Compound & Space group & Functional & Result \\
\hline
Rb3Pb2NpSe6 & C2/m & r2SCAN+rVV10 & Rb 4p orbital occupancy per atom 6.0; rubidium 4p band centre (filled states only, Fermi level at zero) -10.69 eV; Pb 6s orbital occupancy per atom 1.9; lead 6s band centre (filled states only, Fermi level at zero) -6.77 eV; Pb 6p orbital occupancy per atom 1.6; Np 6d orbital occupancy per atom 2.4 \\
BaCaSn2Cl8 & P-1 & r2SCAN+rVV10 & Ba 5p orbital occupancy per atom 6.0; DOS-weighted average of E − E_VBM over occupied Ba 5p states -11.63 eV; Sn 5s orbital occupancy per atom 1.9; DOS-weighted average of E − E_VBM over occupied Sn 5s states -4.18 eV; Sn 5p orbital occupancy per atom 1.4; Cl 3p orbital occupancy per atom 5.6 \\